Simulation summary

Within r2SCAN, KBi₂VO₆ in R3 is found to have a static dielectric constant of 41. layered lithium niobite was studied in r2SCAN, where its electron effective mass for density of states calculations equals 5.52 m₀, its minimum directional electron effective mass equals 2.08 m₀, its heaviest principal electron mass equals 6.85 m₀, its interband spacing to the next-higher band at the electron band edge equals 0.00 eV, its hole DOS mass equals 0.81 m₀ and its effective hole mass m_h* along the direction of smallest mass equals 0.54 m₀. Within scattering in proportion to the density of states in r²SCAN with spin-orbit coupling, 1T-Sc2CCl2 in P-3m1 (temperature: 600, doping: 21) is found to have a thermopower at 600 K for electron doping of 10²¹ cm⁻³ in the DOS scattering model of -88 uV/K and a p-type Seebeck coefficient S (p = 10²¹ cm⁻³, T = 600 K, τ⁻¹ ∝ DOS) of 117 uV/K. Within r²SCAN+rVV10, LiCrSnSe₄ in P2/m is found to have a density of 5.26 g cm⁻³, a decomposition energy (negative if stable) of 15 meV atom⁻¹ and an E_coh per atom of 3.63 eV per atom. ScAl(PO₄)₂ in I4̄m2 was studied in r2SCAN, where its formation energy from the elements equals -2.9 eV per atom. Within r²SCAN with spin-orbit coupling, RbPd2Se3 in P-3m1 is found to have a valley splitting at the valence band maximum (r2SCAN) of 0.000 meV. Ca2GaSi3 in R3m was studied in phonons alone in PBEsol, at 300 K, where its electron mean free path at 300 K equals 7.3 nm. Within r²SCAN, for the best-conducting or the mean polarisation, IrPtP in F4̄3m is found to have a first plasmon energy E_p (best-conducting or mean polarisation) of 13.85 eV.